formula; space group; case; theory; valence band maximum below the vacuum level [eV]
MgZn2Se2Te; No. 44; (100)-oriented surface, 6.2 Å thick film; DFT-HSE06; 6.21
Li3AlGa2O6; No. 8; (010)-oriented surface, 9.2 Å thick film; HSE12; 7.37